DFT results

| crystal | space group | system | theory | result |
|---|---|---|---|---|
| MgTiCuZn | F-43m | - | SCAN | electronic density of states near the Fermi level (within about 0.2 eV) 0.476 states/eV per atom; ⟨v_F⟩ 4.686 10⁵ m/s |
| TaTiMoS₆ | P3m1 | - | rVV10+SOC | electronic density of states near the Fermi level (within about 0.2 eV) 0.437 states/eV per atom |
| BaAuGe₃ | I4mm | - | vdW-DF-C09 | electronic density of states near the Fermi level (within about 0.2 eV) 0.252 states/eV per atom |
| ScZrRhCu | F-43m | at p = 3 GPa | r2SCAN meta-GGA | electronic density of states near the Fermi level (within about 0.2 eV) 0.678 states/eV per atom; ⟨v_F⟩ 4.297 10⁵ m/s |